Simulation summary

r2SCAN+rVV10 predicts that RbPb2NpBr8 [P2/m] has a Np-site μ<sub>spin</sub> magnitude (incl. SOC) of 3.62 μ_B and a total spin moment M<sub>spin</sub> with spin–orbit coupling (SOC) of 3.88 μB per formula unit.
r2SCAN+U+rVV10 predicts that orthorhombic Cs<sub>3</sub>WCl<sub>8</sub> [Cmc2<sub>1</sub>, #36] has a W-site μ<sub>spin</sub> magnitude (incl. SOC) of 0.66 μ_B and a total spin moment M<sub>spin</sub> with spin–orbit coupling (SOC) of 0.98 μB per formula unit.
r2SCAN+rVV10 predicts that monoclinic Np(HF<sub>2</sub>)F<sub>4</sub> [C2/m, #12] has a Np-site μ<sub>spin</sub> magnitude (incl. SOC) of 1.62 μ_B and a total spin moment M<sub>spin</sub> with spin–orbit coupling (SOC) of 1.88 μB per formula unit.
r2SCAN gives Li3US4 [I4/mmm] a U-site μ<sub>spin</sub> magnitude (incl. SOC) of 1.07 μ_B.
r2SCAN predicts that tetragonal Ir<sub>2</sub>FeAl [P4/mmm, #123] has a Fe-site μ<sub>spin</sub> magnitude (incl. SOC) of 3.33 μ_B.
r2SCAN+U gives triclinic RbPuO<sub>3</sub>(SeO<sub>3</sub>) [P1, #1] a Pu-site μ<sub>spin</sub> magnitude (incl. SOC) of 0.98 μ_B and a total spin moment M<sub>spin</sub> with spin–orbit coupling (SOC) of 0.95 μB per formula unit.
r2SCAN gives monoclinic Eu<sub>2</sub>UO<sub>5</sub> [C2/c, #15] a Eu-site μ<sub>spin</sub> magnitude (incl. SOC) of 6.28 μ_B, a U-site μ<sub>spin</sub> magnitude (incl. SOC) of 0.78 μ_B and a total spin moment M<sub>spin</sub> with spin–orbit coupling (SOC) of 13.89 μB per formula unit.
r2SCAN+U gives LaFeIrO6 [P312] a Fe-site μ<sub>spin</sub> magnitude (incl. SOC) of 3.93 μ_B and an Ir-site μ<sub>spin</sub> magnitude (incl. SOC) of 1.05 μ_B.
r2SCAN predicts that tetragonal Mn<sub>2</sub>RhPt<sub>9</sub> [P4/mmm, #123] has a Mn-site μ<sub>spin</sub> magnitude (incl. SOC) of 4.09 μ_B and a Rh-site μ<sub>spin</sub> magnitude (incl. SOC) of 0.99 μ_B.
r2SCAN+rVV10 predicts that triclinic KPu<sub>2</sub>Br<sub>8</sub> [P-1, #2] has a Pu-site μ<sub>spin</sub> magnitude (incl. SOC) of 4.20 μ_B and a total spin moment M<sub>spin</sub> with spin–orbit coupling (SOC) of 8.72 μB per formula unit.
r2SCAN predicts that Nb4W3Cr [P4/mmm] has a Cr-site μ<sub>spin</sub> magnitude (incl. SOC) of 1.00 μ_B.
r2SCAN gives tetragonal Rb<sub>2</sub>TlCu<sub>2</sub>F<sub>7</sub> [I4/mmm, #139] a Cu-site μ<sub>spin</sub> magnitude (incl. SOC) of 0.75 μ_B.
r2SCAN predicts that Ba2NpAmO6 [Fm-3m] has a Np-site μ<sub>spin</sub> magnitude (incl. SOC) of 1.74 μ_B and an Am-site μ<sub>spin</sub> magnitude (incl. SOC) of 4.97 μ_B.
r2SCAN gives monoclinic Am(CN<sub>2</sub>)Cl [P2<sub>1</sub>/m, #11] an Am-site μ<sub>spin</sub> magnitude (incl. SOC) of 5.41 μ_B and a total spin moment M<sub>spin</sub> with spin–orbit coupling (SOC) of 5.83 μB per formula unit.
r2SCAN+U gives TlBa2PuO6 [C2/m] a Pu-site μ<sub>spin</sub> magnitude (incl. SOC) of 1.20 μ_B.
r2SCAN predicts that CoNiIr2 [C2/m] has a Co-site μ<sub>spin</sub> magnitude (incl. SOC) of 2.09 μ_B, a Ni-site μ<sub>spin</sub> magnitude (incl. SOC) of 0.81 μ_B, an Ir-site μ<sub>spin</sub> magnitude (incl. SOC) of 0.41 μ_B and a total spin moment M<sub>spin</sub> with spin–orbit coupling (SOC) of 3.55 μB per formula unit.
r2SCAN predicts that tetragonal BaMnCm<sub>2</sub>S<sub>5</sub> [I4/mcm, #140] has a Mn-site μ<sub>spin</sub> magnitude (incl. SOC) of 3.98 μ_B and an absolute local spin moment on curium including SOC of 6.50 μ_B.
r2SCAN gives GdSbO4 [P21/c] a Gd-site μ<sub>spin</sub> magnitude (incl. SOC) of 6.82 μ_B.
r2SCAN+rVV10 predicts that rhombohedral FrIrCl<sub>6</sub> [R-3m, #166] has an Ir-site μ<sub>spin</sub> magnitude (incl. SOC) of 0.76 μ_B and a total spin moment M<sub>spin</sub> with spin–orbit coupling (SOC) of 1.67 μB per formula unit.
r2SCAN predicts that IrZnSr2O6 [P-1, #2] has an Ir-site μ<sub>spin</sub> magnitude (incl. SOC) of 1.07 μ_B and an O-site μ<sub>spin</sub> magnitude (incl. SOC) of 0.16 μ_B.
r2SCAN gives tetragonal CePt<sub>2</sub>GaSi [P4/nmm, #129] a Ce-site μ<sub>spin</sub> magnitude (incl. SOC) of 0.85 μ_B.
r2SCAN+rVV10 predicts that orthorhombic BaCuAmSe<sub>3</sub> [Cmcm, #63] has an Am-site μ<sub>spin</sub> magnitude (incl. SOC) of 5.79 μ_B and a total spin moment M<sub>spin</sub> with spin–orbit coupling (SOC) of 5.86 μB per formula unit.
r2SCAN predicts that tetragonal MnPd<sub>2</sub>Au [P4/mmm, #123] has a Mn-site μ<sub>spin</sub> magnitude (incl. SOC) of 4.23 μ_B and a total spin moment M<sub>spin</sub> with spin–orbit coupling (SOC) of 4.54 μB per formula unit.
r2SCAN predicts that hexagonal Mg<sub>14</sub>CoSb [P-6m2, #187] has a Co-site μ<sub>spin</sub> magnitude (incl. SOC) of 1.84 μ_B.
r2SCAN+U gives triclinic NaPb<sub>2</sub>VF<sub>8</sub> [P-1, #2] a V-site μ<sub>spin</sub> magnitude (incl. SOC) of 1.53 μ_B.
r2SCAN predicts that monoclinic Na<sub>2</sub>ReF<sub>7</sub> [C2/c, #15] has a Re-site μ<sub>spin</sub> magnitude (incl. SOC) of 0.96 μ_B.
r2SCAN predicts that UMg2K3S6 [C2/m, #12] has a U-site μ<sub>spin</sub> magnitude (incl. SOC) of 1.10 μ_B and a total spin moment M<sub>spin</sub> with spin–orbit coupling (SOC) of 0.93 μB per formula unit.
r2SCAN gives trigonal NaLiOsCl<sub>6</sub> [P-31c, #163] an Os-site μ<sub>spin</sub> magnitude (incl. SOC) of 1.09 μ_B.
r2SCAN predicts that CrNi2Ir [P4/mmm] has a Cr-site μ<sub>spin</sub> magnitude (incl. SOC) of 2.44 μ_B, a Ni-site μ<sub>spin</sub> magnitude (incl. SOC) of 0.34 μ_B, an Ir-site μ<sub>spin</sub> magnitude (incl. SOC) of 0.33 μ_B and a total spin moment M<sub>spin</sub> with spin–orbit coupling (SOC) of 1.57 μB per formula unit.
r2SCAN+rVV10 predicts that UBa2LiTe5 [Cmc21, #36] has a U-site μ<sub>spin</sub> magnitude (incl. SOC) of 1.63 μ_B.
r2SCAN+U+rVV10 gives monoclinic Rb<sub>2</sub>LiVI<sub>6</sub> [C2/m, #12] a V-site μ<sub>spin</sub> magnitude (incl. SOC) of 2.02 μ_B.
r2SCAN+rVV10 gives Tl2Ag2PaSe4 [C2/m] a Pa-site μ<sub>spin</sub> magnitude (incl. SOC) of 0.90 μ_B.